First-principles data

According to r2SCAN+rVV10 shifted to the HSE06 gap, SrTcO4I (C2/m) has a static refractive index n(0) of 2.03, an electronic dielectric constant of 4.11, a RI at 589 nm of 2.26, a long-wavelength Δn of 0.089, a birefringence Δn at 589 nm of 0.253 and a direct absorption onset at α = 1 μm⁻¹ of 2.25 eV. According to r2SCAN+rVV10, LaPdSb2 (P4/nmm) has a shear modulus of 30.4 GPa, an E of 79.9 GPa, a Poisson's ratio ν of 0.31, a crystal density of 7.93 g/cc, a K of 71.5 GPa and a universal elastic anisotropy (AU) of 0.07. At the r2SCAN meta-GGA level, Ni19Ge12 (C2) shows an elastic stiffness constant C46 of 5.8 GPa. At the r2SCAN meta-GGA level, YZr3Al8 (P3m1) shows an Y 4d electron count per atom (filled states) of 2.3, a centre of gravity of the occupied Y 4d states with respect to the Fermi energy of -2.01 eV, a Zr 4d electron count per atom (filled states) of 3.2, a centre of gravity of the occupied Zr 4d states with respect to the Fermi energy of -1.65 eV, an Al 3p electron count per atom (filled states) of 2.3 and a centre of gravity of the occupied Al 3p states with respect to the Fermi energy of -3.52 eV. At the r2SCAN meta-GGA level, La2MgSnN (P4/mmm) shows a L* value of 71, a CIELAB a* (+ red, − green) of 4, a CIE b* of -2 and a chroma (C*ab) of 4. At the r2SCAN+rVV10 level, FeTa4Se4 (Pbam) shows a shortest Fe–Fe bond length of 2.33 angstrom, a shortest Fe–Ta bond length of 2.58 angstrom and a shortest Ta–Se bond length of 2.64 angstrom. According to r2SCAN+rVV10, C14H12BF2NO2 (Cc) has an electron effective mass m* of 12.00 m_0. At the HSE06 hybrid DFT level, SrI2·2H2O (C2/c) shows a computed band-gap energy of 4.36 eV.